{"compound": "amorphous phase of Hf2Si2O5N2", "system": "reaction Hf-N + H2 → Hf-H + H-N of one molecule with one Hf-N bond, at one 2.22 Å bond picked as typical, with the attacked Hf bonded to 3 O and 4 N, and the leaving N to 4 Hf at angles of 94°, 112° and 113° to the bond, at the transition state", "method": "r2SCAN+rVV10", "remark": "a learned potential made the glass; other bonds change too; the attacked bond doesn't fully break", "Bader charge of the attacked Hf [e]": 2.53, "Bader charge of the leaving N [e]": -1.58, "Bader charge of the molecule's attacking H [e]": -0.55, "Bader charge of the transferred H [e]": 0.39}